First-principles data

1. hydroxylated monoclinic HfO2(001), with 7.6 bridging OH per nm², then modified (OH replaced by Br: 5.7 per nm²), recoil ejection of HfBr from the surface, kick along the outward normal to the group HfBr as a whole with ligands that it shared with its neighbours, which has 4 Hf-O, 1 Hf-Br and 1 Br-Hf bonds to the surface and whose Hf lies 2.67 Å below the highest atom, 1.06 nm² cell at 0 K: r2SCAN meta-GGA mean Bader charge on the bonded Br neighbors before the kick -0.64 e, mean Bader charge on the bonded Hf neighbors before the kick 2.61 e, mean Bader charge on the bonded O neighbors before the kick -1.30 e